Computed values

formula	space group	case	theory	remark	result
silicon	-	substitutional Bi adjacent to a monovacancy (Bi_Si–Vac_Si), global-minimum configuration found for each charge state	HSE06 hybrid DFT	the spin is unsure	relaxation volume (charge 0) 1.9 Å³; slope of the formation energy with tensile biaxial strain in the (001) plane (charge 0, minimum over orientations) -39 meV/%; slope of the formation energy with tensile biaxial strain in the (001) plane (charge 0, maximum over orientations) -2 meV/%; slope of the formation energy with tensile strain under uniaxial stress along [110] (charge 0, minimum over orientations) -33 meV/%; slope of the formation energy with tensile strain under uniaxial stress along [110] (charge 0, maximum over orientations) 7 meV/%
monoclinic hafnium oxide	-	Nb replacing Hf adjacent to H in an interstitial position (Nb_Hf–H_i), global-minimum configuration found for each charge state	DD-r2SCAN	not checked against measurements	relaxation volume (charge 0) -1.8 Å³; slope of the formation energy with tensile biaxial strain in the (001) plane (charge 0) -22 meV/%; slope of the formation energy with tensile strain under uniaxial stress along [100] (charge 0) 6 meV/%
β-gallium oxide	-	Li replacing Ga adjacent to Zn replacing Ga (Li_Ga–Zn_Ga), global-minimum configuration found for each charge state	HSE06 hybrid DFT	not checked against measurements	relaxation volume (charge 0) 8.2 Å³
BN	F-43m	interstitial Mo, in the lowest form on its migration path	DFT (PBEsol)	a rival form or path lies close; not checked against measurements	relaxation volume (charge +2, Fermi level at the valence band top) 24.1 Å³; relaxation volume (charge +2, Fermi level at the conduction band bottom) 25.0 Å³